Computed values

clean Ir(111), reaction [C5H14NSi]* + Hf(NMe2)4 → NMe2* + [C5H14NSi]Hf(NMe2)3* (Hf(NMe2)4 = tetrakis(dimethylamido)hafnium) at a full inhibitor layer of (dimethylamino)trimethylsilane (bound by SiMe3(NMe2) → SiC5H14N* + ½ H2; 1.9 per nm²), 1.59 nm² cell; r2SCAN+rVV10; reacting Hf-N distance at the transition state (shorter of two): 2.30 Å; longer forming-or-breaking Hf-N distance at the TS: 2.62 Å; reacting N-Ir distance at the transition state: 2.61 Å
amorphous HfO$_2$ film surface with an areal OH density of 6.7/nm², reaction [C7H8N]* + HfCl4 → Cl* + [C7H8N]HfCl3 at a full inhibitor layer of p-toluidine (bound by toluidine + OH* → C7H8N* + H2O; 4.2 per nm²), 1.19 nm² cell; r2SCAN+rVV10 (remark: an unconfirmed saddle; one patch of a glass that a learned potential made); reacting Hf-N distance at the transition state (shorter of two): 2.23 Å; longer forming-or-breaking Hf-N distance at the TS: 2.92 Å; reacting Cl-Hf distance at the transition state (shorter of two): 2.43 Å; longer forming-or-breaking Cl-Hf distance at the TS: 4.16 Å